monoclinic intermetallic RuAgCu2 (space group P2/m, no. 10), +3.6% biaxial strain parallel to (001) by PBEsol -> calculated energy gap 0.00 eV
tetragonal intermetallic La2ZrScGa4 (space group P4/mmm, no. 123) by PBEsol -> atomic volume 21.6 Å³/atom
CsHI2 (space group I4/mcm), -1.5% uniaxial strain along [100] by PBEsol -> mh* (harmonic average over directions) 0.912 m_0, elastic strain energy 0.290 meV per atom, uniaxial stress (+ tensile, − compressive) -0.154 GPa
trigonal SrMnSeO6 (space group P312, no. 149) by LDA -> net magnetic moment μ 0.33 μB/atom
tetragonal intermetallic TaW7 (space group P4/mmm, no. 123), +2% biaxial strain parallel to (100) by N12 -> atomic volume 16.3 Å³/atom
HfZr4C4N (space group I4/mmm) by SCAN (remark: doubtful: it includes the strain energy of another functional's geometry) -> formation enthalpy -1.27 eV per atom
rhombohedral zirconium vanadium oxide ZrV3O6 (space group R-3, no. 148) by MACE-MPA-0 (machine-learned potential) (remark: without LO-TO splitting) -> highest optical phonon frequency at Γ 647 cm-1
orthorhombic intermetallic Hf3Rh5 (space group Pbam, no. 55) by PET-OMAD-S (machine-learned potential) -> formation enthalpy -0.90 eV per atom
tetragonal SrCuTeF (space group P4/nmm, no. 129) by PET-MAD-S 1.6+D3(BJ) (machine-learned potential) -> atomic volume 20.3 Å³/atom
tetragonal intermetallic TaNb9 (space group P4/mmm, no. 123) by PBEsol -> atomic volume 17.5 Å³/atom
Rh3IrAl4 (space group P4/mmm), +2% biaxial strain in the (110) plane by r²SCAN -> density of states within about 0.2 eV of the Fermi energy 0.308 states/eV per atom, elastic strain energy 12.90 meV per atom, direction-averaged in-plane stress σip (positive for tension) 7.411 GPa
orthorhombic zirconium cobalt germanide Zr3Co4Ge4 (space group Immm, no. 71) by r²SCAN -> lattice constant a 3.827 Å, unit-cell edge length b 6.584 Å, cell parameter along the c axis 12.89 Å, density ρ 8.178 g cm⁻³, average nearest-neighbour interatomic distance 2.482 Å
tetragonal intermetallic Y3PdAg2 (space group P4/mmm, no. 123) by PBEsol -> density of states within about 0.2 eV of the Fermi energy 0.717 states/eV per atom
tetragonal intermetallic IrCoGa2 (space group P4/mmm, no. 123) by HSE06 -> density of states within about 0.2 eV of the Fermi energy 0.188 states/eV per atom, degree of spin polarisation around EF -4.29 %, largest on-site spin moment 1.303 μ_B
cubic sodium gold telluride Na3AuTe2 (space group I4132, no. 214) by r²SCAN -> density ρ 4.750 g cm⁻³, average nearest-neighbour interatomic distance 2.892 Å, lattice constant a 11.34 Å, Na-site bond length averaged over the 10 nearest neighbours 3.340 Å
trigonal cesium rubidium potassium arsenide Cs3RbK2As2 (space group P3m1, no. 156) by HSE06 -> formation enthalpy -0.33 eV per atom